DFT results

r2SCAN+rVV10 predicts that an unsupported (111) nanosheet comprising 5 cationic layers of m-HfO$_{2}$ (P21/c) (uncapped, lattice free to relax in plane, pre-relaxation areas) (remark: not checked against measurements) has an average nearest-neighbour bond length in cation plane 1 counted inwards from the surface (mean of upper and lower faces) of 2.093 Å, an average nearest-neighbour bond length in cation plane 2 counted inwards from the surface (mean of upper and lower faces) of 2.112 Å and an average nearest-neighbour bond length in cation plane 3 counted inwards from the surface (mean of upper and lower faces) of 2.112 Å.
LC-ωPBE predicts that a Si dangling bond (backed by three Si) near the interface of HfO2/SiO2 on Si(001) (model 2) (0.6 Å into the Si from interface 1, the upper (001) face of Si against SiO2, total charge 0, reaction: Si• + H2 → Si-H + H) (remark: one path at one site in one model; the same calculation in HSE06 missed its lab check) has an energy barrier from the initial state to the transition state of 1.07 eV.
rev-vdW-DF2//r2SCAN+rVV10 predicts that the etch step (*Ge)2(*GeBr)GeBr + Br2(g) → (*Ge)2GeBr2 + *GeBr2 (Br2 breaking the Ge-Ge dimer bond) on Br-terminated Ge(100)-(2×1) (one Br per dimer atom) (1.28 nm² surface cell) (remark: not checked against measurements) has a binding energy of the reactant to the surface (negative if bound) of -0.27 eV and an energy change on forming the product from the separated reactants of -0.63 eV.
r²SCAN predicts that the bcc Mo(110)/fcc Cu(111) interface with 7.8 F atoms/nm² (listed bottom to top, common cell with 11:14 surface unit cells, peak strain 1.7%, successive crystals' close-packed directions rotated 4°) (remark: an idealized interface) has an average Bader charge per F atom in the interlayer of -0.73 e, a closest F-Cu approach of 2.21 Å and a closest F-Mo approach of 2.08 Å.
optB88-vdW//r2SCAN+rVV10 gives the reaction Mo(NtBu)2(NMe2)2 → Mo(NtBu)(NMe2)2* + NtBu* (Mo(NtBu)2(NMe2)2 = bis(tert-butylimido)bis(dimethylamido)molybdenum) at a full inhibitor layer of acetic acid (bound by AcOH → C2H3O2* + ½ H2; 7.4 per nm²), less one molecule per cell, on bare tungsten(110) (1.48 nm² supercell) (remark: not checked against measurements; a surface atom is drawn up, over an unknown barrier; from a constrained structure, not a true saddle; the inhibitors move aside, over an unknown barrier) an E$_{TS}$ − E(separated reactants) of 7.60 eV, an activation energy E$_{a}$ referenced to the adsorbed state of 8.42 eV and a shift of the transition-state energy by the inhibitor, inhibited less uninhibited surface, each at its best site of 12.10 eV.
PBEsol predicts that (Li, P)-codoped w-AlN with Li on 12.5% and P on 12.5% of cation sites (zero stress, one Al$_{36}$Li$_{6}$P$_{6}$N$_{48}$ special quasirandom structure (SQS), single-domain) (remark: not checked against measurements) has an elastic constant C$_{11}$ of 301 GPa, an elastic constant C$_{12}$ of 109 GPa, an elastic constant C$_{13}$ of 100 GPa, an elastic constant C$_{33}$ of 240 GPa and an elastic constant C$_{44}$ of 91 GPa.
r²SCAN gives NiSi (nickel monosilicide) [Pnma] (MnP-type, b < a < c, uniaxial tension along [010], all other stress components relaxed) an energy relative to the unstrained structure at 18.8% tensile strain of 125.6 meV atom⁻¹ and an energy relative to the unstrained structure at 20% tensile strain of 136.4 meV atom⁻¹.
r2SCAN on HSE06 geometries gives a substitutional cobalt dopant (CoSi) in Si (elemental silicon) (charge 0, spin 1/2, about C3v symmetry, nucleus: Co with 4 Si at 2.31 to 2.33 Å, part of the defect and with the most spin) (remark: not fully relaxed; may be spin-contaminated) an atomic spin population (Voronoi partitioning) of 1.119 electrons.
PBEsol gives w-Al$_{0.83}$Sc$_{0.17}$N:La with La at 8.33% of cation sites (cell and ions relaxed to zero stress, single Al$_{36}$Sc$_{8}$La$_{4}$N$_{48}$ SQS cell) a longitudinal bulk acoustic wave velocity along the c axis, open circuit of 8.46 km s⁻¹.
r²SCAN predicts that a suspended (111)-oriented film, 1.89 nm in thickness, of Al$_{3}$Sc (scandium trialuminide) [Pm$\bar{3}$m] (8 atomic layers thick, top surface covered by an ordered hydrogen overlayer at 3.5 atoms nm⁻²) (remark: this method missed its lab check on elements' work functions) has an average work function of the top and bottom surfaces of 4.27 eV.
r²SCAN gives a Zn atom (bonded to 4 O; to 5 O without the defect; 3.38 Å from the defect) at interstitial H (charge -1; as H on metal; nearest metals Zn at 1.7 Å, In at 1.9 Å, Ga at 2.9 Å, Zn at 3.4 Å and Zn at 3.5 Å) in amorphous In-Ga-Zn oxide (In:Ga:Zn = 1:1:2) (remark: such values missed their lab check; a learned potential made the glass; usually not the lowest form at this charge) a QCC C_Q for Zn-67 of -21.9 MHz and a η$_{Q}$ of 0.26.
r2SCAN+rVV10//rev-vdW-DF2 gives *SiIN(C(CH$_{3}$)(NCH$_{3}$))(CH$_{3}$) → *Me-amd + *SiI on NiSi$_{2}$(111) (Si-term.) (Me-amd: N,N'-dimethylacetamidinate) (remark: not checked against measurements) an energy of reaction with all species adsorbed separately of 0.08 eV.
HISS predicts that interstitial O in amorphous In-Ga oxide (In:Ga = 1:1) (at a site where it rests at charge 0 as a peroxide ion, with O bonded to Ga at 1.93 Å, Ga at 1.94 Å, and O bonded to Ga at 1.98 Å, In at 2.15 Å) (remark: a learned potential made the glass; not checked against measurements, and a related check on crystals missed; a single hole may be bound too weakly; one site in one model; includes a lasting rearrangement of the glass) has a (0/−1) defect level below the bottom of the conduction band of 1.52 eV, a (−1/−2) defect level below the bottom of the conduction band of 1.99 eV, a (0/−1) defect level above the top of the valence band of 2.27 eV and a (−1/−2) defect level above the top of the valence band of 1.80 eV.
RPBE on rescaled r2SCAN geometries gives a suspended (10$\bar{1}$0)-oriented film, 0.56 nm in thickness, of Pd$_{2}$Si (dipalladium silicide) [P$\bar{6}$2m] (slab of 7 atomic layers cleaved to leave Pd 0.34 Å above the underlying Si plane on each face) a DOS at E$_{F}$ of 0.289 states/(eV atom).
r2SCAN+rVV10 predicts that tetragonal (P4mm) BaTiO$_{3}$(001) sandwiched between short-circuited Au(001) electrodes (17 cation planes thick, ending in TiO2, fcc Au strained to fit the film, abrupt single-domain model, at the interface that the polarization points away from) (remark: not checked against measurements) has an areal density of contacts between titanium in the film and gold in the electrode of 25.4 per nm², a d$_{min}$(Ti_film–Au_electrode) of 3.23 Å and an average Ti(film)–Au(electrode) contact distance of 3.23 Å.
r²SCAN gives Sn-doped monoclinic ZrO$_{2}$ (P21/c) with 25% of cation sites substituted (cell and ions relaxed to zero stress, single Zr$_{24}$Sn$_{8}$O$_{64}$ SQS cell) an average low-frequency dielectric constant at constant strain of 20.2, a smallest eigenvalue of the static ε$_{r}$ tensor at zero strain change of 15.7, a middle principal static relative permittivity at fixed strain of 20.3 and a largest principal static relative permittivity ε^S of 24.5.